Calculated properties

With r²SCAN, we obtain for Re on Au's site at the top of the slip by 1/6[11-2] on (111) in Au [Fm-3m] a Bader charge of Re (on the site nearest the fault plane) of 0.74 e, a distance from Re to its nearest atom (on the site nearest the fault plane) of 2.807 Å, a Bader charge of Re (far from the fault) of 0.73 e, a distance from Re to its nearest atom (far from the fault) of 2.871 Å and a relaxation volume (far from the fault) of -1.8 Å³. Calculations on a surface O atom (bonded to 2 Hf; level with the adsorbate-free surface's top heavy atom) beside intact adsorbed pyridine on bare (001) surface of monoclinic HfO2 (surface coverage 0.95 nm⁻²) with HSE06 ΔSCF on r²SCAN+rVV10 geometries (remark: its lab check passed, but had no case like this; the surface is metastable, as it has a lower form; a bond of the surface opens) yield a core-level O 1s binding energy (from the vacuum level of the adsorbate-free surface, calibrated to one measured line) of 534.86 eV and a core-level O 1s binding-energy shift (relative to the substrate's own line) of -1.18 eV. With ωB97M-V/SMD//B3LYP-D4, we obtain for the second transition state in the aqueous cleavage of the Si-C bond of Si(OH)3-CH3 (a cluster model of a low-k organosilicate) by NH2O⁻ (3 further explicit waters, etchant at 1 mol/L, associative path; at this point: Si-C breaks and H transfer) a Si-C Wiberg bond order (bond to the leaving group) of 0.21, an intrinsic atomic orbital charge on the central Si of 1.86 e and an intrinsic atomic orbital charge on the leaving C of -1.02 e. With r²SCAN+rVV10, we obtain for atomic H adsorbed on 4H-SiC(000-1), with one H on each top C atom (coverage of 1.02 nm⁻²) a net Bader charge on the adsorbate of -0.01 e, a vacuum level shift on adsorption of 0.07 eV and a magnitude of the adsorbate's Hirshfeld spin moment of 0.86 μB. With rev-vdW-DF2, we obtain for the reaction SiHCl2* → SiHCl* + Cl* on Si-terminated TiSi(210) (axes b < c < a) (remark: this method missed its lab check) an activation barrier from the adsorbed reactant of 0.15 eV. With PBE0-D3(BJ)//ωB97X-D3(BJ), we obtain for the gas-phase abstraction Pt(CH3)2(cod) + CH3 → Pt(cyclo[CH2CH2CHCHCH2CHCHCH])(CH3)2 + CH4 (cod: 1,5-cyclooctadiene) (remark: the same calculation in ωB97M-V missed its lab check on transition metals' reaction enthalpies) a reaction enthalpy at 298 K of -68.0 kJ/mol. Calculations on a free-standing 1.52 nm diameter [100] nanowire of Nb [Im-3m] (33 atoms per repeat) with r²SCAN (remark: magnetic here, unlike the bulk, perhaps spuriously) yield a mean change in bond length on relaxing from the ideal cut of -1.7 % and a largest distance between nuclei across the wire of 14.3 Å. Calculations on a Cl atom (bonded to 3 F, and to N of the surface) of intact adsorbed ClF3 on NH2/NH-terminated β-Si3N4(0001) with 6.0 NH2 nm⁻² and 6.0 NH nm⁻² (surface coverage 0.67 nm⁻²) with PBEsol ΔSCF on r²SCAN+rVV10 geometries (remark: not checked against measurements; at best metastable, as a reacted form is lower; less sure, as electrons probably drifted into a level that the hole pulls down) yield a core-level Cl 2p3/2 binding-energy shift (relative to Cl bonded to 3 F in gaseous ClF3) of -5.68 eV.